SCAN predicts that bulk Janus 3R-MoSSe has a calculated E_g (direct) of 1.748 eV.

PBE+D3(BJ) predicts that alpha-TiNBr (Pmmn) (-0.75% biaxial strain in the (001) plane) has a calculated E_g (direct) of 0.619 eV.